Simulation summary

Q: What does r²SCAN give for triclinic CsBaSi2NH6F22 in P1, #1?
A: The computed Eg is 4.75 eV.

Q: What does r²SCAN give for FeGa2Sn in C2221?
A: The theoretical density is 7.20 g/cc, the energy relative to the most stable decomposition products is 151 meV per atom, the cohesive energy per atom is 3.33 eV/atom and the electronic density of states at the Fermi level N(EF) is 0.32 per eV per atom.

Q: What does r²SCAN give for monoclinic SrMo2O5 in Cm, #8?
A: The total magnetic moment per atom is 0.00 μB per atom.

Task: estimate the r²SCAN result for tetragonal Cu2Mg2O3 in P4/mmm, #123.
Answer: E_f -1.66 eV/atom

Q: What does r²SCAN+rVV10 give for RbLa2C6O6N6Cl in P63/m?
A: The shear modulus G is 27 GPa and the elastic modulus is 70 GPa.

Task: estimate the r²SCAN result for BaC in C2/m.
Answer: V/N 34.7 Å3/atom

Task: estimate the r²SCAN+U result for tetragonal LiCuMnSnO4 in I-4, #82 (remark: the magnetic order is undecided).
Answer: total magnetic moment per atom 0.62 μB per atom

Q: What does PBEsol+DMFT at 600 K with J = 0.2 eV give for orthorhombic KSrRhNbO6 in Fdd2, #43 (j: 0.2, double counting: following, bands: pbesol, kelvin: 600)?
A: The magnetic-ion contribution to the states at the poorer edge of the DMFT gap (0 if there is no gap or a wide band sets it) is 0.00 %.

Q: What does r²SCAN+rVV10 give for triclinic Cu5AlO3S in P1, #1?
A: The E_f is -1.09 eV/atom.

Q: What does r²SCAN give for tetragonal Sr2HfGeO6 in I4122, #98?
A: The computed Eg is 3.35 eV.

Q: What does r²SCAN+U give for monoclinic V2SiO6 in C2, #5?
A: The theoretical density is 3.38 g/cc and the energy relative to the most stable decomposition products is 65 meV per atom.

Q: What does r²SCAN+rVV10 give for MgGaAlSnAs4 in Pc?
A: The shear modulus G is 33 GPa and the elastic modulus is 84 GPa.

Q: What does revTPSS give for ScPtSi in Pnma?
A: The total magnetic moment per atom is 0.00 μB per atom.

Q: What does r²SCAN give for tetragonal FeAl in P4/mmm, #123?
A: The net magnetization is 0.00 T, the abs(P(EF)) is 0.00 % and the energy of the lowest non-ferromagnetic order relative to the ferromagnetic state is -179.5 meV per magnetic atom.

Task: estimate the r²SCAN+U result for Ni2Ge3O8 in R-3m.
Answer: site magnetic moment (max.) 1.69 μ_B, net magnetization 0.00 T and energy of the lowest non-ferromagnetic order relative to the ferromagnetic state -85.3 meV per magnetic atom

Task: estimate the r²SCAN+U result for orthorhombic NiZr2O5 in Pnma, #62.
Answer: site magnetic moment (max.) 1.68 μ_B, net magnetization 0.00 T and energy of the lowest non-ferromagnetic order relative to the ferromagnetic state -7 meV per magnetic atom

Q: What does r²SCAN+U give for rhombohedral Na2Fe2Al2Mo3O16 in R3m, #160?
A: The V/N is 13.0 Å3/atom.

Task: estimate the r²SCAN+U result for orthorhombic Li2SnV2O6 in Pnma, #62.
Answer: theoretical density 4.92 g/cc and energy relative to the most stable decomposition products 27 meV per atom

Q: What does diffusion Monte Carlo on cohesion (with LDA's fixed nodes) give for Y2(CN2)3 in R-3c?
A: The DMC cohesive energy is 6.38 eV/atom.

Q: What does r²SCAN give for monoclinic YGaMoO6 in P21/c, #14?
A: The theoretical density is 4.32 g/cc, the energy relative to the most stable decomposition products is 60 meV per atom and the cohesive energy per atom is 5.91 eV/atom.

Q: What does r²SCAN give for rhombohedral SrZrO3 in R-3c, #167?
A: The theoretical density is 5.40 g/cc, the energy relative to the most stable decomposition products is 7 meV per atom and the cohesive energy per atom is 6.79 eV/atom.
When SrZrO3 (Pnma) is measured, the density is 5.48 g/cm³.

Q: What does r²SCAN+rVV10 give for BaCu2S2 in I4/mmm?
A: The E_f is -1.14 eV/atom.

Task: estimate the r²SCAN+U result for triclinic Bi3V16O32 in P1, #1.
Answer: E_f -2.35 eV/atom

Q: What does r²SCAN+U give for orthorhombic Cu4VO4 in Cmcm, #63?
A: The site magnetic moment (max.) is 0.88 μ_B, the net magnetization is 0.00 T and the energy of the lowest non-ferromagnetic order relative to the ferromagnetic state is -31 meV per magnetic atom.

Task: estimate the AFQMC on cohesion (against r²SCAN+rVV10) result for AgAuS in P21/m.
Answer: change in cohesive energy on going from DFT to auxiliary-field QMC -0.22 eV/atom

Q: What does r²SCAN give for monoclinic ordered Ba2Mg0.5Zn0.5IrO6 in P21/m, #11?
A: The stabilisation energy of spiral magnetic order with respect to the lowest-energy collinear order is 1.7 meV per magnetic atom.

Q: What does r²SCAN+DMFT at 600 K with a fixed double counting, paramagnetic give for L21 Fe2TiSb (double counting: fixed, bands: r2scan, kelvin: 600)?
A: The paramagnetic DMFT band gap is 0.0 eV, the maximum persistent local moment μ_loc (one Cartesian component, paramagnetic DMFT) is 0.79 μ_B and the highest DMFT-calculated instantaneous local moment along the quantization axis is 1.78 μ_B.

Task: estimate the r²SCAN result for the (0001) trigonal ordered HfNbMn3Ga0.5Al0.5 surface in P-3m1, #164.
Answer: work function 3.94 eV

Task: estimate the r²SCAN result for L12 CoNi3.
Answer: total magnetic moment per atom 1.02 μB per atom
Experimentally, CoNi3 (Fm-3m) has a saturation moment per atom of 0.9 μB (extrapolated to 0 K and infinite field, magnetic induction).

Q: What does r²SCAN give for orthorhombic Cd2Sc2O5 in Amm2, #38?
A: The computed Eg is 1.53 eV.

Task: estimate the r²SCAN result for monoclinic Li4IrO4 in C2/m, #12.
Answer: E_f -1.60 eV/atom

Task: estimate the r²SCAN result for triclinic AuGaSiF6 in P1, #1.
Answer: site magnetic moment (max.) 0.07 μ_B, net magnetization 0.00 T and abs(P(EF)) 43 %